Simulation summary

[RPBE//rev-vdW-DF2] monoclinic iridium diphosphide (IrP₂) (P2₁/c) (remark: not checked against measurements): ΔH_f(298 K) from Ir(s) and P(s, black), harmonic approximation = -0.723 eV atom⁻¹
[rev-vdW-DF2] L12 TiZn₃ (remark: not checked against measurements): harmonic formation enthalpy at 298 K = -0.206 eV atom⁻¹
[RPBE//rev-vdW-DF2] Zr3Al (Pm-3m): harmonic formation enthalpy at 298 K = -0.292 eV atom⁻¹
[r²SCAN+rVV10//rev-vdW-DF2] tetragonal ditungsten boride (W₂B) (I4/mcm) (remark: not checked against measurements): harmonic formation enthalpy at 298 K = -0.284 eV atom⁻¹